Calculated properties

formula	space group	system	functional	remark	result
Si–C bond-breaking reaction of Si(OH)3-CH2SiH3 (a cluster modeling SiC or SiCO) with OH⁻ in water	-	2 additional explicit water molecules, 1 M etchant, associative mechanism	PBE0-D3(BJ)/SMD//B3LYP-D4	this method missed its lab check	Gibbs free energy of the reactant complex relative to the separated reactants at 25 °C -19.4 kJ/mol; activation free energy from the separated reactants to the first transition state (Si–O bond formation) at 25 °C 42.4 kJ/mol; ΔG of the adduct intermediate with respect to the separate reactants at 25 °C 25.6 kJ/mol; ΔG(isolated reactants → transition state 2) for Si–C cleavage accompanied by H transfer at 25 °C 82.2 kJ/mol; Gibbs energy ΔG of the post-reactive complex relative to the reactants at infinite separation (25 °C) -85.4 kJ/mol
α-cristobalite SiO2(101) with 4.9 single silanols per nm²	-	O atom (in C6H20HfLaN3O2; bonded to Hf and La) of the adsorbed product of the step La-O-H* + Hf(NMe2)4 → La-O-Hf(NMe2)3* + HNMe2 (earlier: LaCp3 binds at O-H and loses Cp as CpH, then H2O replaces the grafted group's Cp with OH, releasing CpH (twice)), coverage 0.61 per nm²	r2SCAN on r2SCAN+rVV10 geometries	the product may have lower forms	O Bader charge (ground state) -1.21 e; QTAIM charge of O in the presence of the core hole, including the hole's charge -0.73 e; Bader electron gain ΔN of the adsorbate in response to core ionization (overestimates the transferred charge) 0.13
SiClN(C(CH3)(NCH3))(CH3)* on CoSi2(111) (Si-terminated)	-	-	rev-vdW-DF2	this method missed its lab check	formation energy with respect to gaseous CH4, NH3, SiH4, HCl and H2 1.33 eV
SiH(NMe2)3 adsorbed on bare Ti(0001)	-	associative (non-dissociative) adsorption at 0.84 nm⁻²	r2SCAN+rVV10	this method missed its lab check; the slab's magnetism is unchecked; the slab's magnetism is probably much exaggerated; at best metastable, as a reacted form is lower in r2SCAN+rVV10	electronic adsorption energy ΔE_ads, exothermic negative -1.12 eV
gas-phase reaction GaH2(OiPr) → GaH2 + OiPr	-	-	r2SCAN-D4//PBE0-D3(BJ)	not checked against measurements	BDE_298 379.6 kJ/mol
reaction GeCl2(PH3)(g) + e⁻ → GeCl2(g) + PH3⁺(g) + 2e⁻	-	-	PBE0-D3(BJ)//ωB97X-D3(BJ)	not checked against measurements	0 K thermochemical limit for the reaction 10.20 eV
dissociative electron capture by gaseous GeHCl2 to give GeCl2 + H⁻	-	-	ωB97M-V//ωB97X-D3(BJ)	not checked against measurements	0 K thermochemical limit for the reaction 0.47 eV
a-InGaZnO (In:Ga:Zn = 1:4:1)	-	Ga atom (bonded to 5 O; 3.67 Å from the defect) at an O vacancy holding two H (charge 0; as two H on metals; the missing O was bonded to 1 In and 2 Ga; nearest metals Ga at 2.1 Å, Ga at 2.4 Å, In at 2.5 Å, Ga at 2.9 Å and Ga at 3.3 Å)	DFT-r2SCAN	not checked against measurements; a learned potential made the glass; with the core hole its sign may differ	Ga 1s BE shift (initial state only) vs. mean Ga BE of the defect-free film -0.34 eV; defect-induced initial-state shift in the Ga 1s binding energy of the same atom 0.04 eV
monoclinic CuAl	C2/m	Al-on-Cu antisite defect, Wyckoff multiplicity 2, site symmetry 2/m, β = 125°	RPBE + dilute-defect thermodynamics	not checked against measurements	effective formation energy at 300 °C in the stoichiometric crystal 0.44 eV; apparent activation energy of defect formation at 300 °C for a 0.2 at.% Al excess -0.07 eV; apparent activation energy of defect formation at 300 °C for a 0.2 at.% Cu excess 0.78 eV
the gas-phase dissociative electron attachment e⁻ + SeO(OH)2 → SeO(OH) + OH⁻	-	-	CCSD(T)//ωB97X-D3(BJ)	not checked against measurements	0 K thermochemical limit for the reaction 1.15 eV
cubic HgTl	Pm-3m	geometry optimized at the r²SCAN level	r2SCAN with spin–orbit coupling + Boltzmann transport with a constant mean free path	the same calculation in r2SCAN missed its lab check	initial slope dρ_H/dB of the ordinary Hall resistivity at 295 K (negative if electron-like) -2.54 ×10⁻¹⁰ m³/C
bare Mo(110)	-	Ti atom (in Cl2Ti; bonded to 2 Cl, and to 4 Mo of the surface) of the adsorbed product of the step TiCl3* → TiCl2* + Cl* (earlier: TiCl4 dissociates at its bond to Cl), coverage 0.89 per nm²	r2SCAN ΔSCF on r2SCAN+rVV10 geometries	not checked against measurements; the product may have lower forms; less sure for a transition metal in a compound	Ti 2p3/2 binding energy shift relative to Ti bonded to 4 Cl in gas-phase TiCl4, with the work function of the adsorbate-free surface added -6.46 eV; Ti 2p3/2 BE shift due to initial-state effects, relative to Ti with bonds to 4 Cl in TiCl4 vapor, with the adsorbate-free surface's WF added -2.72 eV; final-state (FS) term of the Ti 2p3/2 CLS (ref. Ti bound to 4 Cl in TiCl4 gas, adsorbate-free surface WF added) -3.74 eV
HBr* on the Mo/N-terminated β-Mo2N(001) surface	-	-	r2SCAN+rVV10//rev-vdW-DF2	the same calculation in rev-vdW-DF2 missed its lab check; some starts fell apart, so it may be short-lived	adsorbate binding energy (negative = attractive) -0.62 eV
clean m-HfO2(001)	-	C atom (in C2H5O; bonded to 2 H, O and C) of reacted EtOH (split into C2H5O (on Hf) and H (on O)), adsorbed at a surface density of 0.95 × 10¹⁴ per cm²	r2SCAN ΔSCF on r2SCAN+rVV10 geometries	not checked against measurements; the surface is metastable, as it has a lower form; other products may be lower	core-level C 1s binding-energy shift (relative to C bonded to 2 H, O and C in gaseous EtOH) -0.55 eV; initial-state part of the C 1s shift (relative to C bonded to 2 H, O and C in gaseous EtOH) 0.95 eV; final-state (screening) part of the C 1s shift (relative to C bonded to 2 H, O and C in gaseous EtOH) -1.50 eV
the gas-phase ion-pair formation e⁻ + OsO2Cl2 → OsO2Cl⁺ + Cl⁻ + e⁻	-	-	CCSD(T)//ωB97X-D3(BJ)	not checked against measurements; some of this molecule's thresholds have a large triples correction	0 K thermochemical limit for the reaction 8.72 eV
elementary step HI* → H* + I* on the Si-terminated (011) facet of PtSi (indexed in the cell with b < a < c)	-	-	rev-vdW-DF2	this method missed its lab check; the saddle is mainly another motion than the bond's breaking; the top lies below the separated reactants or products	activation energy from the adsorbed reactant -0.01 eV; apparent activation barrier, referenced to the gas-phase reactant -0.29 eV